DFT results

With r2SCAN meta-GGA, we obtain for Sn<sub>3</sub>W<sub>2</sub>Sc<sub>4</sub>C<sub>3</sub> (C2/c, No. 15) a W–C nearest-neighbor distance of 2.09 angstrom, a Sc–C nearest-neighbor distance of 2.28 angstrom and a Sc–Sn nearest-neighbor distance of 2.99 angstrom.
Calculations on BiNaSi<sub>2</sub>O<sub>6</sub> (C2/c, No. 15) with r²SCAN shifted to the HSE06 gap + SOC yield a long-wavelength index of refraction of 1.82, an ion-clamped dielectric constant of 3.30, a n(589 nm) of 1.85, a Δn (long-wavelength limit) of 0.102, a 589 nm birefringence of 0.113 and an Abbe value of 33.
Calculations on Al<sub>2</sub>MoV<sub>5</sub> (I4/mmm, No. 139) with r2SCAN meta-GGA yield a mean net atomic charge of V from Bader analysis of 0.30 e, a mean net atomic charge of Mo from Bader analysis of -1.05 e and a mean net atomic charge of Al from Bader analysis of -0.22 e.
Calculations on MoTi<sub>3</sub>B<sub>4</sub> (Pm, No. 6) with r2SCAN meta-GGA yield a CIELAB lightness L* of 76, an a* (CIELAB colour) of 0.00, a yellowness (b*) of 2 and a chroma C* of 2.
Calculations on TlPb8O4Br9 (P4/n) with r²SCAN+rVV10 yield a VB1–VB2 splitting of 0.00 eV.
Calculations on AgCd3Cl8 (C2/m) with r²SCAN+rVV10 yield a Bader volume averaged over Ag sites of 16.5 Å3, a Bader volume averaged over Cd sites of 15.7 Å3 and a Bader volume averaged over Cl sites of 28.4 Å3.
Calculations on CaUP<sub>2</sub>O<sub>8</sub> (Pnma, No. 62) with r²SCAN+U yield a mean net atomic charge of Ca from Bader analysis of 1.67 e, a mean net atomic charge of U from Bader analysis of 2.80 e, a mean net atomic charge of P from Bader analysis of 3.88 e and a mean net atomic charge of O from Bader analysis of -1.53 e.
Calculations on GaAu<sub>5</sub>Ca<sub>6</sub> (Immm, No. 71) with r2SCAN meta-GGA yield a mean net atomic charge of Ca from Bader analysis of 1.38 e, a mean net atomic charge of Au from Bader analysis of -1.42 e and a mean net atomic charge of Ga from Bader analysis of -1.15 e.
With r²SCAN+rVV10 shifted to the HSE06 gap, we obtain for Pu<sub>3</sub>URb<sub>3</sub>S<sub>8</sub> (R-3m, No. 166) an ordinary refractive index at 589 nm of 2.61 and a refractive index n in the crystallographic c direction at λ = 589 nm of 2.06.
Calculations on In<sub>2</sub>Sr<sub>6</sub>N (Fm-3m, No. 225) with r2SCAN meta-GGA yield a mean net atomic charge of Sr from Bader analysis of 1.20 e, a mean net atomic charge of In from Bader analysis of -2.35 e and a mean net atomic charge of N from Bader analysis of -2.02 e.
Calculations on Hf<sub>8</sub>C<sub>2</sub>O (C2/m, No. 12) with r2SCAN meta-GGA yield a C11 of 287 GPa, a C12 of 91.7 GPa, a C13 of 85.9 GPa, a C22 of 305 GPa, a C23 of 87.8 GPa and a C33 of 268 GPa.
Calculations on Ti<sub>4</sub>MgO<sub>8</sub> (F-43m, No. 216) with HSE06 hybrid DFT yield a maximum absolute site-projected moment within Ti spheres of 0.57 Bohr magnetons.
Calculations on La<sub>3</sub>BS<sub>6</sub> (Cmc2<sub>1</sub>, No. 36) with r2SCAN meta-GGA yield a formation enthalpy of -2.0 eV atom⁻¹.
Calculations on Ru<sub>4</sub>FeV<sub>5</sub> (P4/mmm, No. 123) with r2SCAN meta-GGA yield a net magnetization of 0.096 T and a spin polarization at E<sub>F</sub> of 36 %.
With r²SCAN+rVV10, we obtain for C<sub>4</sub>H<sub>17</sub>B<sub>11</sub> (P2<sub>1</sub>/m, No. 11) a m<sub>h</sub>* (∥ b) of 1.5 m_0 and an effective hole mass m<sub>h</sub> parallel to [101] of 2.2 m_0.
Calculations on YDy<sub>2</sub>Na<sub>3</sub>Te<sub>6</sub> (C2/m, No. 12) with r²SCAN+rVV10 yield a m<sub>e</sub>* (DOS) of 1.3 m_0, an effective DOS N<sub>c</sub> (T = 300 K) of 3.5e+19 per cm³, an energy separation between the two lowest conduction bands of 0.33 eV, a hole effective mass of 0.52 m_0, a hole DOS effective mass of 1.0 m_0 and a N<sub>v</sub> at room temperature of 2.7e+19 per cm³.
With r2SCAN meta-GGA, we obtain for Au<sub>2</sub>Pd<sub>7</sub>Ta<sub>3</sub> (I4/mmm, No. 139) a density of states at the Fermi energy including spin-orbit interaction of 0.42 per eV per atom.
Calculations on IrCoV (P6<sub>3</sub>/mmc, No. 194) with r2SCAN meta-GGA yield an average vanadium spin moment with its induced spin polarisation included of 0.56 Bohr magnetons and an average cobalt spin moment with its induced spin polarisation included of 1.13 Bohr magnetons.
Calculations on La<sub>2</sub>SiTe (P4/mmm, No. 123) with HSE06 hybrid DFT yield a computed E<sub>g</sub>^SOC of 0.00 eV.
With r²SCAN+rVV10, we obtain for Pu<sub>2</sub>I<sub>2</sub>Cl<sub>3</sub> (C2/m, No. 12) an E<sub>hull</sub> of 0.0 meV/atom, an atomization energy per atom of 4.13 eV atom⁻¹, a volumetric mass density of 7.20 g cm⁻³ and a formation energy E<sub>f</sub> calculated with spin–orbit coupling (SOC) of -2.019 eV atom⁻¹.
Calculations on CuCoLa<sub>4</sub> (P2<sub>1</sub>/m, No. 11) with r2SCAN meta-GGA yield a C11 of 42.4 GPa, a C12 of 20.4 GPa, a C13 of 28.8 GPa, a C22 of 49.7 GPa, a C23 of 23.7 GPa and a C33 of 73.0 GPa.
Calculations on Cu2C2N3H2Cl2 (Imma) with r2SCAN meta-GGA yield a free-carrier plasma frequency of 0.18 eV, a Fermi velocity v<sub>F</sub> (rms) of 0.79 ×10⁵ m/s, an ω<sub>p</sub>,min of 0.11 eV, a largest intraband plasma frequency of 0.24 eV, a ρ<sub>0λ</sub> along the best axis of 739 ×10⁻¹⁶ Ω m² and a transport spin polarization P<sub>t</sub> of -100 %.
Calculations on ordered Ta<sub>0.5</sub>Nb<sub>0.5</sub> (P2<sub>1</sub>/m, No. 11) with r2SCAN meta-GGA yield a spectral extent of optical hyperbolicity of 0.00 eV and an interband ε<sub>2</sub> averaged over 800–2500 nm of 20.
With r²SCAN+rVV10 shifted to the HSE06 gap, we obtain for InBaLiSb<sub>2</sub> (I-4m2, No. 119) a long-wavelength index of refraction of 3.80, an ion-clamped dielectric constant of 14.5, a n(589 nm) of 4.03, a Δn (long-wavelength limit) of 0.622, a 589 nm birefringence of 0.747 and a direct absorption onset at α = 1 μm⁻¹ of 0.67 eV.